DFT (r2SCAN) gives BaTe3O8 (C2/c) an electron density of states mass of 1.1 m_e, an effective density of conduction states at 300 K of 2.8e+19 per cm³, a distance to the next conduction band of 0.10 eV, a hole mass of 3.1 m_e, a hole density of states mass of 4.5 m_e and an effective density of valence states at 300 K of 2.4e+20 per cm³.
r²SCAN+rVV10 gives Sn2La6SbSe3 (C2/m, no. 12) a plasma frequency of 2.51 eV, a rms Fermi velocity of 5.55 ×10⁵ m/s, a resistivity times mean free path of 44.3 ×10⁻¹⁶ Ω m², a lowest plasma frequency of 2.16 eV, a highest plasma frequency of 2.73 eV and a resistivity times mean free path along best axis of 37.7 ×10⁻¹⁶ Ω m².
DFT (r2SCAN) gives MgCsAsO4 (R-3, no. 148) a nearest neighbours (As–O) of 1.67 Å, a nearest neighbours (Mg–O) of 2.08 Å and a nearest neighbours (Cs–O) of 2.98 Å.
DFT (r2SCAN) gives CuZr2Y (Immm, no. 71) a mean Bader basin volume (Y) of 17.4 Å³, a mean Bader basin volume (Zr) of 24.1 Å³ and a mean Bader basin volume (Cu) of 23.4 Å³.
DFT (r2SCAN) gives MnNb3 (Immm, no. 71) a plasma frequency of 4.46 eV, a rms Fermi velocity of 3.66 ×10⁵ m/s, a resistivity times mean free path of 9.95 ×10⁻¹⁶ Ω m², a lowest plasma frequency of 3.58 eV, a highest plasma frequency of 5.50 eV and a resistivity times mean free path along best axis of 6.89 ×10⁻¹⁶ Ω m².
r²SCAN+rVV10 predicts that LaICl2 (P21/m, no. 11) has a distance to the next valence band of 0.13 eV.
DFT (r2SCAN) predicts that RhBa4O (Cmcm, no. 63) has a volume of 38.5 Å³/atom.
DFT (r2SCAN) predicts that InPbCsF6 (Imma, no. 74) has a formation energy of -2.78 eV/atom.
DFT (r2SCAN) gives Zn2Au6Ag (C2/m, no. 12) a permittivity at 633 nm (ε1) of -16 and a permittivity at 633 nm (ε2) of 4.6.
r²SCAN+rVV10 predicts that CuAsS (R-3m, no. 166) has a field gradient Vzz (Cu) of 1.79 ×10²¹ V/m², a field gradient's asymmetry (Cu) of 0.03, a quadrupole coupling size (Cu) of 9.55 MHz, a highest NQR line (Cu) of 4.77 MHz, a field gradient Vzz (As) of -3.87 ×10²¹ V/m² and a field gradient's asymmetry (As) of 0.02.
DFT (r2SCAN) gives RhMn2Ta3 (P4/mmm, no. 123) a permittivity at 633 nm (ε1) of 10 and a permittivity at 633 nm (ε2) of 28.
DFT (r2SCAN) predicts that Ti2NiS4 (C2/m, no. 12) has an elastic constant (C46) of 4.0 GPa.
hybrid DFT (HSE06) gives SrTe2O5 (P21/c, no. 14) a computed least direct gap of 4.89 eV, a computed band gap with spin-orbit coupling of 4.88 eV and a computed least direct gap with spin-orbit coupling of 4.88 eV.
r²SCAN+U predicts that Cu2(OH)3Cl (C2/m) has a mean Bader charge (Cu) of 1.26 e, a mean Bader charge (O) of -1.20 e, a mean Bader charge (H) of 0.60 e and a mean Bader charge (Cl) of -0.72 e.
DFT (r2SCAN) gives Co6Y12Sb (Im-3, no. 204) a states at the Fermi level of 0.52 per eV per atom.
DFT (r2SCAN) gives SrIn2Sn6 (Cmmm) a unscreened plasma energy of free electrons of 5.60 eV, a least unscreened plasma energy over polarisations of 4.54 eV, a lowest plasmon of 12.33 eV, a plasmonic quality −ε1/ε2 at 633 nm of 1.0, a sunlight absorbed by an opaque piece of 20 % and a daylight through a 10 nm film of 15 %.